{"compound": "HfMoGa₆", "space_group": "P4/mmm, tetragonal", "method": "v2-sregTM", "DOS within ~0.4 eV of EF [states/eV per atom]": 0.406}
{"compound": "(112̄0)-oriented UHg₂ surface", "space_group": "P6/mmm, hexagonal", "system": "12.7 Å film", "method": "DFT (LDA)", "computed bandgap [eV]": 0.00}
{"compound": "CuGaSTe", "space_group": "Cc", "method": "DFT-PBEsol", "remark": "without LO-TO splitting", "highest Γ-point phonon frequency [cm⁻¹]": 329}
{"compound": "(001)-oriented CsLiPbSe₂ surface", "space_group": "C2/m, monoclinic", "system": "9.8 Å film", "method": "DFT-r2SCAN", "E_vac − E_CBM [eV]": 2.05}
{"compound": "Ti3Sn", "space_group": "Cmcm", "system": "(010) surface, 10.4 Å film", "method": "MACE-MPA-0 (machine-learned potential)", "surface energy σ [J m-2]": 1.42}
{"compound": "TaSiC₂", "space_group": "P4̄m2, tetragonal", "system": "tantalum-site niobium (Nb_Ta), 1 in 8", "method": "DFT-r2SCAN", "energy of substitution [eV]": 0.18}
{"compound": "infinite-layer SrCuO2", "space_group": "P4/mmm", "system": "Li substituting for Cu, 1 in 8", "method": "r²SCAN+rVV10", "remark": "doubtful: the cells may be in different spin or electronic states, so their differences needn't come from the stated change", "DOS within ~0.4 eV of EF [states/eV per atom]": 0.163}
{"compound": "Sr2PdNi3Sn4", "space_group": "P-4m2", "system": "neutral Sn interstitial, 30-atom cell", "method": "optB88-vdW", "DOS within ~0.4 eV of EF [states/eV per atom]": 0.554}
{"compound": "SrMg₂Y", "space_group": "P4/mmm, tetragonal", "method": "DFT-HSE06", "computed bandgap [eV]": 0.00}
{"compound": "W₃MoSSe₇", "space_group": "Pm, monoclinic", "system": "selenium-site bismuth (Bi_Se) (site 6 of 7), 1 in 14", "method": "r²SCAN+rVV10", "energy of substitution [eV]": 2.35}
{"compound": "TiPtSe₄", "space_group": "C2/m, monoclinic", "system": "isolated sheet, 3 layers", "method": "r²SCAN+D3(BJ)", "E_vac − E_CBM [eV]": 4.93}
{"compound": "Pt7Ni4", "space_group": "P-1", "system": "(100) surface, 13.6 Å film", "method": "DFT-r2SCAN", "net magnetization [Bohr magnetons per atom]": 0.59}
{"compound": "Al3GaN2PSb", "space_group": "Amm2", "method": "DFT (LDA)", "DOS within ~0.4 eV of EF [states/eV per atom]": 0.193}
{"compound": "Zn₃₁CdS₂₀Te₁₂", "space_group": "P3m1, trigonal", "method": "DFT-HSE06", "cell parameter a [angstrom]": 8.084, "unit-cell edge length c [angstrom]": 26.44}
{"compound": "RuCoCu2Al5", "space_group": "Imm2", "method": "PET-OMat-S (machine-learned potential)", "min. optical phonon freq. at Γ (imag. as negative) [cm⁻¹]": 70.70}
{"compound": "Ga₂Si₂O₇", "space_group": "C2/m, monoclinic", "method": "DFT-r2SCAN", "atomic volume [A^3/atom]": 10.4}
{"compound": "ordered GaTe₀.₁₂₅Se₀.₈₇₅", "space_group": "P1, triclinic", "system": "selenium-site iodine (I_Se) (site 3 of 7), 1 in 14", "method": "r²SCAN+D3(BJ)", "cell parameter a [angstrom]": 3.834, "cell length b [angstrom]": 6.640, "unit-cell edge length c [angstrom]": 16.74, "avg. dopant–NN distance (3 neighbors) [angstrom]": 2.789, "per-atom volume change ΔV/V0 [%]": 2.110}
{"compound": "BaAuCu", "space_group": "P6̄m2, hexagonal", "system": "gold-site lithium (Li_Au), 1 in 8", "method": "DFT-HSE06", "remark": "doubtful: it includes the strain energy of another functional's geometry", "energy of substitution [eV]": 1.33}
{"compound": "Au2BrI", "space_group": "Cmme", "system": "Co substituting for Au (6-fold site), 1 in 16", "method": "r²SCAN+rVV10", "energy of substitution [eV]": 0.61}
{"compound": "RhPd8", "space_group": "I4/mmm", "system": "(110) surface, 11.6 Å film", "method": "HSEsol", "work function φ [eV]": 5.21}
{"compound": "Na2H4BO4Cl", "space_group": "P4/nmm", "method": "DFT-HSE06", "computed largest energy gap near the Fermi level [eV]": 6.591, "computed E_LUMO − E_HOMO [eV]": 6.591}
{"compound": "GdNiP", "space_group": "P6₃/mmc, hexagonal", "system": "nickel-site cobalt (Co_Ni), 1 in 12", "method": "DFT-r2SCAN", "remark": "doubtful", "DOS within ~0.4 eV of EF [states/eV per atom]": 0.436, "near-EF spin polarization [%]": 33.07, "total magnetization of the cell [Bohr magnetons]": 86.75, "maximum local spin moment [Bohr magnetons]": 7.186}
{"compound": "Ba₄Rh₂AuZn", "space_group": "P6̄m2, hexagonal", "method": "PET-OMat-S (machine-learned potential)", "remark": "without LO-TO splitting", "highest Γ-point phonon frequency [cm⁻¹]": 168}
{"compound": "MgCd₅S₆", "space_group": "R3, rhombohedral", "method": "DFT-PBEsol", "computed largest energy gap near the Fermi level [eV]": 1.420, "computed E_LUMO − E_HOMO [eV]": 1.420}
{"compound": "Hf₂ZrS₂Se₄", "system": "neutral sulfur on the selenium site (S_Se) (next to 2 Hf and 1 Zr) in a sheet, 27-atom cell", "method": "DFT-PBEsol", "E_vac − E_CBM [eV]": 5.16}
{"compound": "Mn4OsSi", "space_group": "P2/m", "method": "DFT-HSE06", "DOS within ~0.4 eV of EF [states/eV per atom]": 0.557, "near-EF spin polarization [%]": -29.21, "maximum local spin moment [Bohr magnetons]": 3.811}
{"compound": "YRu₂CP", "space_group": "C2/c, monoclinic", "system": "yttrium-site calcium (Ca_Y), 1 in 6", "method": "BEEF-vdW", "DOS within ~0.4 eV of EF [states/eV per atom]": 0.396}
{"compound": "(101̄0)-oriented Sc₃RhNi₂Sn₃ surface", "space_group": "P6̄2m, hexagonal", "system": "18.8 Å film", "method": "DFT-r2SCAN", "DOS within ~0.2 eV of EF [states/eV per atom]": 0.479}
{"compound": "UGa₃", "space_group": "Pm3̄m, cubic", "system": "gallium-site lead (Pb_Ga), 1 in 24", "method": "rMS-RPBEl", "DOS within ~0.4 eV of EF [states/eV per atom]": 1.066, "total magnetization of the cell [Bohr magnetons]": 0.000, "maximum local spin moment [Bohr magnetons]": 2.155}
{"compound": "Ni₂ZrGe₂", "space_group": "P4/nmm, tetragonal", "system": "germanium-site gallium (Ga_Ge) (5-fold site), 1 in 16", "method": "DFT-PBEsol", "energy of substitution [eV]": 0.58}
{"compound": "(100)-oriented barite-type barium chromate surface", "system": "13.5 Å film", "method": "rev-vdW-DF2", "E_vac − E_CBM [eV]": 3.24}
{"compound": "(112̄0)-oriented manganese selenide surface", "space_group": "P6₃/mmc, hexagonal", "system": "9.4 Å film", "method": "DFT-HSE06", "remark": "not the ground state", "net magnetization [Bohr magnetons per atom]": 2.50}